Calculated properties

crystal; space group; case; method; remark; result
pristine Ru(0001) compared to a-HfO2 with a surface OH density of 6.7 per nm²; -; "initial uptake of (cyclopentadienyl)tris(dimethylamido)hafnium after the inhibitor thiophene (100 Pa; a full layer wherever it stays), precursor pressure of 10 Pa"; transition-state theory on optB88-vdW//r2SCAN+rVV10 (no better than guessing on published processes); "r2SCAN+rVV10 missed its lab check on sticking probabilities; first steps on ideal surfaces, not a film's selectivity; one patch of a glass that a learned potential made; this approach missed its lab check on selectivity; uptake on Ru(0001) is rough"; "decadic logarithm of the uptake rate ratio r(Ru(0001))/r(HfO2) at 150 °C -6.8; decadic logarithm of the uptake rate ratio r(Ru(0001))/r(HfO2) at 250 °C -7.6; decadic logarithm of the uptake rate ratio r(Ru(0001))/r(HfO2) at 350 °C -8.2"
indium gallium zinc oxide (InGaZnO4); No. 10; antisite zinc on the indium sublattice, Ga and Zn ordered in rows, charge 0, spin 1/2, on the In site with 6 O at a mean 2.19 Å, about C2h symmetry, nucleus: In with 6 O at 2.16 to 2.23 Å, 2.18 Å from the atom with the most spin, mean of 4 alike; DD-PBE0 on HSE06 geometries; the isotropic part lacks core polarization; "isotropic part of the ¹¹⁵In hyperfine interaction -36.6 MHz; axial hyperfine parameter b for indium-115 (with A∥ = a + 2b) -0.32 MHz"
Si(111):H (1 H per top Si); -; etch step (*Si)SiHCl2 + H2O(g) → *SiH + SiHCl2(OH)(g) (H2O breaking the last Si-Si back bond), lateral cell size: 1.15 nm²; HSE06-D3(BJ)//r2SCAN+rVV10; not checked against measurements; "reactant adsorption energy (negative if bound) -0.19 eV; energy of reaction for infinitely separated reactants and products -0.43 eV; E(adsorbed products) − E(separated reactants) -0.71 eV; desorption energy E_des of the volatile product 0.28 eV"
N vacancy near the interface of pseudomorphic Al0.25Ga0.75N on GaN(0001); -; 6.1 Å into the Al0.25Ga0.75N from interface 1, the Ga face, (0001), of GaN against Al0.25Ga0.75N, at a site bonded to 1 Al + 3 Ga, Fermi level at the VBM of GaN, against N2 molecules; r2SCAN meta-GGA; "one site in one model; not checked against measurements"; "defect formation energy in charge state +3 2.35 eV; defect formation energy in charge state +2 2.29 eV; defect formation energy in charge state +1 2.21 eV; defect formation energy in charge state 0 4.71 eV; defect formation energy in charge state -1 7.46 eV"